DFT results

With rVV10, we obtain for As2Bi2STe5 (space group #160) a heat of formation of -0.13 eV per atom.

With r2SCAN-L, we obtain for Sr2Ni2GaGe (space group P4mm) a heat of formation of -0.42 eV per atom.

Calculations on chalcopyrite GaAs0.5Sb0.5 with DFT (LDA) yield a heat of formation of -0.23 eV per atom.

With DFT (LDA), we obtain for Al2AsBi (space group #122) (remark: doubtful: it includes the strain energy of another functional's geometry) a heat of formation of -0.18 eV per atom.

With hybrid DFT (HSE06), we obtain for AsCuGeSe (space group #160) a heat of formation of -0.23 eV per atom.

With MS-PBEl, we obtain for Zr8Co2NiPd (space group P422) a heat of formation of -0.33 eV per atom.

Calculations on CuGaHg2S3Te (space group #1) with DFT-PBEsol yield a heat of formation of -0.33 eV per atom.

With DFT (r2SCAN), we obtain for PbSSeSn (space group #8) a heat of formation of -0.55 eV per atom.

Calculations on BaBr2F2Pb (space group #99) with PET-MAD-S 1.6 (machine-learned potential) yield a heat of formation of -2.72 eV per atom.

Calculations on AsBi2H3Sr3Zn3 (space group #146) with r2SCAN+SOC yield a heat of formation of -0.68 eV per atom.

Calculations on Y3RhGa3Si2 (space group P-62m) with DFT-PBEsol yield a heat of formation of -0.85 eV per atom.

Calculations on Al5Pt4Rh (space group #123) with DFT (r2SCAN) yield a heat of formation of -1.02 eV per atom.

Calculations on C4Si3W (space group #38) with hybrid DFT (HSE06) yield a heat of formation of 0.20 eV per atom.

With SCAN, we obtain for NiYZr2 (space group #99) a heat of formation of -0.18 eV per atom.

With DFT (r2SCAN), we obtain for Al2Ni5 (space group #166) a heat of formation of -0.37 eV per atom.

Calculations on S2Se4Ti3 (space group #156) with rVV10 yield a heat of formation of -1.21 eV per atom.

Calculations on AlGaZn (space group #216) with DFT-PBEsol yield a heat of formation of 0.04 eV per atom.

With DFT-PBEsol, we obtain for HgPb3STe3 (space group #160) a heat of formation of -0.31 eV per atom.

With rev-vdW-DF2, we obtain for CdSTe5Zn5 (space group #8) a heat of formation of -0.55 eV per atom.

Calculations on MgIn2SnN4 (space group I-42m) with r2SCAN+D3(BJ)-ATM yield a heat of formation of -0.32 eV per atom.

Calculations on MgO5Zr2 (space group #63) with SevenNet-0+D3(BJ) (machine-learned potential) yield a heat of formation of -3.22 eV per atom.

With DFT (r2SCAN), we obtain for AsNaSe2 (space group #166) a heat of formation of -0.58 eV per atom.

Calculations on Al4AsN2Sb (space group #25) with mBEEF yield a heat of formation of -0.56 eV per atom.

Calculations on InSn3 (space group #139) with hybrid DFT (HSE06) yield a heat of formation of 0.12 eV per atom.

With PET-OMat-S (machine-learned potential), we obtain for PPdSc (space group #189) a heat of formation of -1.21 eV per atom.

With WC, we obtain for Sc2S3 (space group C2/c) (remark: doubtful: it includes the strain energy of another functional's geometry) a heat of formation of -1.97 eV per atom. As measured, Sc2S3 (Fddd) has a formation enthalpy of -1171.5 kJ/mol (298 K).

With HSE06+D3(BJ), we obtain for HfSe5TeTiZr (space group #1) a heat of formation of -1.35 eV per atom.

Calculations on F6KLiPt (space group #149) with DFT (LDA) (remark: doubtful: it includes the strain energy of another functional's geometry) yield a heat of formation of -2.34 eV per atom.

Calculations on Hf3TiCN3 (space group P3m1) with DFT-PBEsol yield a heat of formation of -1.54 eV per atom.

With DFT-PBEsol, we obtain for HKNaP (space group #156) a heat of formation of -0.32 eV per atom.

With DFT-PBEsol, we obtain for Sr3Sc2O6 (space group I4/mmm) a heat of formation of -3.18 eV per atom.

With DFT (r2SCAN), we obtain for Al2Si (space group #129) a heat of formation of 0.19 eV per atom.